formula, case, functional, remark, ΔE_ads for the molecularly adsorbed state (negative = stable) [eV]
α-cristobalite SiO2(101) with 4.9 single silanols per nm², "aniline adsorbed, 1.63 nm² cell", rev-vdW-DF2//r²SCAN+rVV10, not checked against measurements, -0.77